First-principles data

amorphous SiO2 with 4.1 OH/nm², band of the antisymmetric Si-Cl stretch of Cl bonded to Si (one mode per cell) at the reacting site before the step O-H* + O-Si(nPr)Cl2* → (O)2Si(nPr)Cl* + HCl (earlier: Si(nPr)Cl3 binds at O-H and loses Cl as HCl), 1.5 nm² cell by rev-vdW-DF2 (remark: such values missed their lab check in r2SCAN+rVV10; one small patch, and a learned potential made the glass) => ω_harm 560 cm-1